Simulation summary

## HMe-amd adsorbed on Al-terminated NiAl(100), HMe-amd: N,N'-dimethylacetamidine
rev-vdW-DF2 results
nearest-neighbour N_ads–Al_surf distance: 2.01 Å
nearest-neighbour C_ads–Al_surf distance: 2.13 Å
largest C-N bond length inside the adsorbate: 1.53 Å
C–C bond distance in the adsorbate: 1.52 Å